Computed values

compound & system & theory & remark & result \\
\hline
diffusion of the Al interstitial or interstitialcy along the Σ13 (510)[001] symmetric tilt grain boundary in diamond-cubic Si & net charge +1 e & DD-PBE0 & not checked against measurements; no finite-size charge correction; not relaxed in its magnetic state & migration barrier in the easiest direction minus the bulk's 0.17 eV \\
diffusion of the Al self-interstitial along the Σ7 (321)[-111] symmetric tilt grain boundary in CsCl-type RuAl & - & GGA-PBEsol & not checked against measurements; a path might leave an antisite behind; may depend on the cell's width; the defect's lowest form includes an antisite, and might come apart & migration barrier in the easiest direction minus the bulk's 0.68 eV; migration barrier in the easiest direction minus the bulk's, plus the segregation energy -3.55 eV \\